Σ9(221)[1-10] STGB in CsCl-type NiAl with Mo substituted for Ni, GB solute coverage = 1.35 atoms nm⁻²; r2SCAN (remark: not checked against measurements; a lower structure may exist); segregation energy from the same sort of site in bulk NiAl (negative if bound) (most stable site): -0.51 eV